DFT results

Compound  Symmetry  Method  Result
HfAgYS₄  Imma, No. 74  r2SCAN shifted to the HSE06 gap  n_∞ 2.59; electronic part of the relative permittivity (ε_el) 6.69; refractive index n (λ = 589 nm) 2.88; Δn (long-wavelength limit) 0.043; optical birefringence at 589 nm 0.017; optical absorption edge at 1 μm⁻¹ (direct transitions only) 1.97 eV
BiO₂ (bismuth dioxide)  R3m, No. 160  r2SCAN meta-GGA  mean Bi Bader volume 15.3 Å^3; mean O Bader volume 13.4 Å^3
Li4NiNbO6  C2  r2SCAN+U  magnetic moment 0.00 μB/atom
C26H32N2O8  P-1  r2SCAN+rVV10  enthalpy of formation -0.30 eV per atom